Computed values

crystal & system & functional & remark & result \\
\hline
a-SiO$_{2}$ (1.4 free OH nm⁻²) & etch step (*O)3SiF + HF(g) → (*O)2SiF2 + *OH (HF breaking the Si-O back bond, with a neighbouring group of the surface as the proton's relay), at the Si atom initially bonded to one F (1.58 Å) and three O (1.63, 1.63, 1.65 Å), 1.63 Å bond cleaved, 1.45 nm² surface cell & r²SCAN+rVV10 & one patch of a glass that a learned potential made; one site of one small amorphous model; other bonds change too; the surface is metastable, as it has a lower form & length of the new Si-F bond in the product 1.58 Å; length of the new O-H bond in the product (shorter of two) 0.96 Å; length of the new O-H bond in the product (longer of two) 0.96 Å \\
NH$_{2}$/NH-terminated β-Si$_{3}$N$_{4}$(10$\bar{1}$0) (4.5 NH$_{2}$/nm², 4.5 NH/nm²) & etch step (*N)3Si(NH2) + HF(g) → (*N)2SiF(NH2) + *NH (HF breaking the Si-N back bond), 1.32 nm² supercell & r²SCAN+rVV10 & - & length of the new Si-F bond in the product 1.62 Å; length of the new N-H bond in the product 1.02 Å \\